Simulation summary

We ran rev-vdW-DF2 on a Sb dopant on a Se site (site 3 of 3) in TaPtSSe3 (P3m1, #156) (1 in 12) (remark: doubtful: it includes the strain energy of another functional's geometry) and found that its substitution energy is 0.68 eV. When a Tl dopant on an In site (site 3 of 3) in Sr2AuIn3 (Cm, #8) (1 in 12) is calculated with SevenNet-l3i5 (machine-learned potential), the substitution energy is 0.23 eV. We ran SevenNet-l3i5+D3(BJ) (machine-learned potential) on a Cs dopant on a Rb site in Rb2PdSe2 (Immm, #71) (1 in 16) and found that its substitution energy is 0.03 eV. When Si substituting for In (site 5 of 5) in In5Ga3Se8 (P3m1) (1 in 15) is calculated with r2SCAN+D3(BJ), the substitution energy is 1.96 eV. When a Pb dopant on a Sn site in MgCu2SnTe4 (I-42m, #121) (1 in 4) is calculated with GGA-PBEsol, the substitution energy is 0.44 eV. When a Sn dopant on a Pb site (site 4 of 4) in Pb7S5Se2 (C2/m, #12) (1 in 21) is calculated with PET-MAD-S 1.6 (machine-learned potential), the substitution energy is 0.60 eV. We ran HSE on a Cd dopant on an In site (site 7 of 7) in In7AsSb6 (Cm, #8) (1 in 21) (remark: doubtful: it includes the strain energy of another functional's geometry) and found that its substitution energy is 0.81 eV. When a Be dopant on a Mg site in ordered Mg0.5Zn0.5SiP2 (I-4, #82) (1 in 5) is calculated with PET-OMat-S+D3(BJ) (machine-learned potential), the substitution energy is 0.28 eV. When Co substituting for Ni in Ti4NiCu (P4/mmm) (1 in 4) is calculated with GGA-PBEsol, the substitution energy is -0.01 eV. When Ni substituting for Au (next to 6 Ga and 3 Sc) in ScAuGa (P31m) (1 in 9) is calculated with HSE, the substitution energy is -0.14 eV. We ran MACE-MPA-0 (machine-learned potential) on a P dopant on a Te site in Hf3S3Se2Te (P3m1, #156) (1 in 4) (remark: doubtful: it includes the strain energy of another functional's geometry) and found that its substitution energy is 0.77 eV. We ran r2SCAN+D3(BJ) on Ga substituting for Si in Cu2ZnSiS4 (Pc) (1 in 4) (remark: doubtful: it includes the strain energy of another functional's geometry) and found that its substitution energy is 0.29 eV. We ran r2SCAN+SOC on Mg substituting for Ag in Ca2AgAl7 (P4mm) (1 in 4) (remark: doubtful) and found that its substitution energy is 1.02 eV. When an In dopant on an Au site in Zr2AuAg (I4/mmm, #139) (1 in 8) is calculated with r²SCAN, the substitution energy is 0.28 eV. When a Sb dopant on a Te site (next to 2 Ti and 1 Zr) in ordered Zr0.5Ti0.5Se1.5Te0.5 (Pm, #6) (1 in 4) is calculated with r²SCAN (remark: doubtful: it includes the strain energy of another functional's geometry), the substitution energy is 1.31 eV. When Mn substituting for Pd in PdSe2 (Pa-3) (1 in 8) is calculated with r²SCAN, the substitution energy is 0.15 eV. When a Se dopant on an O site (2-fold site) in ordered Rb1.5Na0.5WO4 (P-3m1, #164) (1 in 24) is calculated with OFR2 (remark: doubtful: it includes the strain energy of another functional's geometry), the substitution energy is 2.72 eV. When Bi substituting for Cu (4-fold site) in alpha-Cu3V2O8 (P-1) (1 in 6) is calculated with r2SCAN+rVV10 (remark: doubtful: it includes the strain energy of another functional's geometry), the substitution energy is -0.41 eV. When Mg substituting for Zn in chalcopyrite ZnSnAs2 (I-42d) (1 in 8) is calculated with PET-OMAD-S+D3(BJ) (machine-learned potential), the substitution energy is -0.41 eV. We ran vdW-DF on a Co dopant on a Rh site in RhCu2 (P-3m1, #164) (1 in 9) (remark: doubtful: it includes the strain energy of another functional's geometry) and found that its substitution energy is 0.07 eV. We ran HSE06+D3(BJ) on Rh substituting for W in 2H-WSe2 (P63/mmc) (1 in 8) and found that its substitution energy is 2.54 eV. We ran PET-OMat-S (machine-learned potential) on a Hf dopant on a Ti site in Ti2MoCo (Fm-3m, #225) (1 in 16) and found that its substitution energy is 0.33 eV. We ran r2SCAN+SOC on a Cd dopant on an Al site in V6AlSn (Pm-3, #200) (1 in 4) (remark: doubtful: it includes the strain energy of another functional's geometry) and found that its substitution energy is 1.59 eV. When W substituting for In in rock-salt InP (Fm-3m) (1 in 16) is calculated with PET-OMAD-S (machine-learned potential), the substitution energy is 0.49 eV.